DFT results

Calculations on La9Co2Sn3 (space group P-3m1) with DFT (r2SCAN) yield an elastic constant C11 of 78.3 GPa, an elastic constant C12 of 26.8 GPa, an elastic constant C13 of 20.6 GPa, an elastic constant C33 of 86.0 GPa, an elastic constant C44 of 20.3 GPa and an elastic constant C14 of -7.8 GPa.